Calculated properties

Crystal  Case  Theory  Remark  ν̃_harm [cm-1]
amorphous SiO2 slab bearing 4.1 OH per square nanometer of surface  band of the rock of CH3 bonded to C (mixed with the rock of CH3 bonded to N; the higher in wavenumber of 2 such; one mode per cell) at the reacting site before the step O-H* + (O)2Hf(NEtMe)2* → (O)3Hf(NEtMe)* + HNEtMe (earlier: Hf(NEtMe)4 binds at O-H and loses NEtMe as HNEtMe, then the grafted group loses NEtMe as HNEtMe to another O-H), in-plane cell area of 1.5 nm²  r2SCAN+rVV10  such values missed their lab check in r2SCAN+rVV10; one small patch, and a learned potential made the glass  1076